{"compound": "clean TiN(100) surface", "system": "reaction Ru(tmm)(CO)3 → Ru(tmm)(CO)2* + CO* (Ru(tmm)(CO)3 = tricarbonyl(trimethylenemethane)ruthenium) at a full inhibitor layer of diethyl sulfide (bound by Et2S → C2H5S* + C2H5*; 2.2 per nm²), slab cell with a surface area of 1.78 nm²", "method": "r2SCAN+rVV10", "remark": "an unconfirmed saddle; other bonds change too", "transition-state Ru–C distance (reacting atoms) [angstrom]": 2.36, "transition-state C–Ti distance (reacting atoms) [angstrom]": 2.71}
{"compound": "bare Cu(111)", "system": "reaction Ru(PhEt)(Et-chd) → Ru(PhEt)* + Et-chd* (Ru(PhEt)(Et-chd) = (1-ethyl-1,4-cyclohexadiene)(ethylbenzene)ruthenium) at a full inhibitor layer of acetylacetone (enol) (bound by Hacac → C5H7O2* + ½ H2; 2.7 per nm²), 1.48 nm² cell", "method": "r2SCAN+rVV10", "remark": "a spectator ligand has slipped on or left its metal; an unconfirmed saddle; the inhibitors move aside, over an unknown barrier", "TS Ru–C distance (reacting, shortest of 4) [angstrom]": 2.10, "longest reacting Ru–C distance at the TS (of 4) [angstrom]": 2.82, "transition-state Ru–Cu distance (reacting atoms) [angstrom]": 2.52, "transition-state C–Cu distance (reacting atoms) [angstrom]": 2.64}